Computed values

## amorphous 30.7La2O3-39.2TiO2-19.6HfO2-10.5SiO2 (mol%)
r2SCAN+rVV10 results
remark: a learned potential made the glass
volumetric mass density: 5.872 g/cm3
Young modulus: 95.9 GPa
mean cation coordination number: 6.28
average bond distance: 2.261 Å
formation energy E_f: -3.61 eV per atom

## amorphous 39.9La2O3-60.1SrO (mol%)
r2SCAN+rVV10 results
remark: a learned potential made the glass
volumetric mass density: 5.331 g/cm3
Young modulus: 60.3 GPa
mean cation coordination number: 5.62
average bond distance: 2.457 Å
formation energy E_f: -3.33 eV per atom